Simulation summary

SrCaAu₂Ga₂ in No. 164 by r2SCAN meta-GGA (remark: doubtful: the k-mesh, or the interpolation on it, may be too coarse) => density of states within about 0.2 eV of the Fermi level 0.527 states/eV per atom
BaMgAu in P-62m, +3% uniaxial strain along [11-20] by r2SCAN+D4 (remark: doubtful: the cells may differ in a second way, such as a distortion that only some of them made, so their differences needn't come from the stated change) => density of states within about 0.2 eV of the Fermi level 0.701 states/eV per atom
FeGe₄S₂Te₃ in No. 8 by DFT (PBEsol) => density of states within about 0.2 eV of the Fermi level 0.426 states/eV per atom, spin polarisation near the Fermi level -33.19 %, largest spin moment on one atom 2.755 μB
Mo₃NbCN₃ in No. 38, on the lattice of Zr3NbCN3 by LAK => density of states within about 0.2 eV of the Fermi level 0.720 states/eV per atom
VNi₅ in No. 216, on the lattice of TaNi5 by SOGGA => density of states within about 0.2 eV of the Fermi level 0.887 states/eV per atom
VNbWRu₃ in No. 99, -1.6% biaxial strain in the (001) plane by OFR2 => density of states within about 0.2 eV of the Fermi level 0.939 states/eV per atom
MnP-type MoAs, +1.5% uniaxial strain along [010] by AM05 => density of states within about 0.2 eV of the Fermi level 0.594 states/eV per atom
Mn₃CoGa₄ in No. 123 by BEEF-vdW => density of states within about 0.2 eV of the Fermi level 0.434 states/eV per atom, spin polarisation near the Fermi level -21.13 %, largest spin moment on one atom 2.495 μB
PtPd₃P in No. 12, +1% biaxial strain in the (001) plane by r2SCAN meta-GGA => density of states within about 0.2 eV of the Fermi level 0.410 states/eV per atom, energy relative to the unstrained cell 3.180 meV/atom, mean in-plane stress, positive in tension 3.238 GPa
VO2 in Fm-3m by optB86b-vdW => density of states within about 0.2 eV of the Fermi level 0.675 states/eV per atom, mean Fermi velocity 1.432 10⁵ m/s, spin polarisation near the Fermi level 100 %, largest spin moment on one atom 1.105 μB
Mg₄PdRh in No. 65 by HSE12s => density of states within about 0.2 eV of the Fermi level 0.299 states/eV per atom
Ca2PdCuP2 in P-6m2 by DFT-LDA => density of states within about 0.2 eV of the Fermi level 0.250 states/eV per atom
Sr₂Au₂Bi in No. 127 by r2SCAN+SOC => density of states within about 0.2 eV of the Fermi level 0.432 states/eV per atom, energy relative to the Cmmm structure 66.12 meV/atom
AlBiS in Cmc21, -3% biaxial strain in the (001) plane by DFT (PBEsol) => density of states within about 0.2 eV of the Fermi level 0.134 states/eV per atom, mean in-plane stress, positive in tension -3.201 GPa
NbWCo₃ in No. 9 by HISS => density of states within about 0.2 eV of the Fermi level 0.437 states/eV per atom
BaAg₂Pd in No. 63, +1.6% biaxial strain in the (100) plane, other dimensions held by vdW-DF-cx => density of states within about 0.2 eV of the Fermi level 0.364 states/eV per atom
Hf₅Co₄Ge in No. 123 by DFT-LDA => density of states within about 0.2 eV of the Fermi level 0.987 states/eV per atom, largest spin moment on one atom 0.000 μB
CaAgSe₂ in No. 123 by r2SCAN meta-GGA => density of states within about 0.2 eV of the Fermi level 0.372 states/eV per atom, mean Fermi velocity 6.170 10⁵ m/s
GeWS₂Se₂ in No. 12 by r2SCAN+rVV10 => density of states within about 0.2 eV of the Fermi level 0.352 states/eV per atom
Mn₂Fe₂Co₃ in No. 160 by r2SCAN meta-GGA => density of states within about 0.2 eV of the Fermi level 0.758 states/eV per atom, spin polarisation near the Fermi level -61.95 %, largest spin moment on one atom 3.722 μB
Ti3Co2Au3 in P-62m, +2.25% shear strain between [11-20] and [0001] by LAK => density of states within about 0.2 eV of the Fermi level 0.655 states/eV per atom
In2ZnN in Cmcm by vdW-DF => density of states within about 0.2 eV of the Fermi level 0.215 states/eV per atom
ordered ScP₀.₅Sb₀.₅ in No. 194, on the lattice of Sc2PBi by optB88-vdW => density of states within about 0.2 eV of the Fermi level 0.489 states/eV per atom
Nb₂Co₃Al₃ in No. 99, +2.25% uniaxial strain along [110], other dimensions held by v2-sregTM => density of states within about 0.2 eV of the Fermi level 0.715 states/eV per atom
Nb4W5 in I4/mmm, +3.6% uniaxial strain along [110], other dimensions held by vdW-DF2 => density of states within about 0.2 eV of the Fermi level 0.604 states/eV per atom
hexagonal WC, +1.2% uniaxial strain along [1-100] by MN15-L => density of states within about 0.2 eV of the Fermi level 0.131 states/eV per atom
RbAg₃F₆ in No. 65 by r2SCAN meta-GGA => density of states within about 0.2 eV of the Fermi level 0.422 states/eV per atom
NbS₂ in No. 187 by DFT-LDA => density of states within about 0.2 eV of the Fermi level 0.899 states/eV per atom, mean Fermi velocity 2.374 10⁵ m/s
NiCuAl₂ in No. 67, on the lattice of IrCuAl2 by HSEsol+SOC => density of states within about 0.2 eV of the Fermi level 0.283 states/eV per atom
Sc4FeIr in P4/mmm by BEEF-vdW => density of states within about 0.2 eV of the Fermi level 0.742 states/eV per atom
Zr₃O in No. 182, +1% biaxial strain in the (0001) plane, other dimensions held by DFT (PBEsol) => density of states within about 0.2 eV of the Fermi level 0.719 states/eV per atom, energy relative to the unstrained cell 3.448 meV/atom, mean in-plane stress, positive in tension 3.155 GPa
ScIrCoSi in No. 216 by DFT (PBEsol) => density of states within about 0.2 eV of the Fermi level 0.322 states/eV per atom, mean Fermi velocity 4.234 10⁵ m/s, spin polarisation near the Fermi level 81.44 %, shear modulus (Hill average) 72.01 GPa, Young's modulus (Hill average) 193.4 GPa, elastic constant C11 286.2 GPa